Computed values

the gas-phase reaction [Hf(SH)4]2 → 2 Hf(SH)4 was studied in CCSD(T)//PBE0-D3(BJ) (remark: not checked against measurements), where its heat of dissociation at 298 K equals 142.0 kJ/mol.
Be substituting for Al at the 180° domain wall on (11-20) in wurtzite AlN (the armchair inversion boundary, charge -1, one defect per 107 Å² of wall) was studied in PBEsol on r2SCAN+rVV10 geometries (remark: not checked against measurements; uncorrected for its images' field, which can attract the wall), where its defect binding energy at the domain wall, where positive values favour binding equals 0.117 eV and its magnitude of the defect energy difference between the two domains equals 0.000 eV.